DFT results

## a-In–Ga–Zn–O with cation ratio In:Ga:Zn = 10:1:1, O atom (of a hydroxyl; neighbours In at 2.12 Å (which has 6 O), In at 2.12 Å (5 O); H at 0.992 Å; 0.99 Å from the defect) at interstitial H (charge -1; as a hydroxyl; nearest metals In at 2.6 Å, In at 2.6 Å, In at 2.6 Å, In at 2.7 Å and In at 3.4 Å)
DFT-r2SCAN results
remark: such values missed their lab check; a learned potential made the glass; it may ionize in a larger cell; metals trap two of the electrons, and in HSE06 such forms are almost never as stable as charge +1
NQCC C_Q for ¹⁷O: 6.84 MHz
asymmetry η$_Q$ of the quadrupole coupling tensor: 0.48